- polar orthorhombic Hf0.5Zr0.5O2 (space group Pca2_1) with 6.25% of the cations replaced by Ge and 6.25% by Ce, stress-free, one quasi-random Hf14Zr14Ge2Ce2O64 cell, uniform polarization reversal with the polar and spacer layers swapping roles: r²SCAN (remark: not checked against measurements) end-point energy difference of the switching path (final minus initial) at fixed dopant arrangement -8.9 meV per formula unit, P_sp (half the switching charge along c) 39.5 μC cm⁻²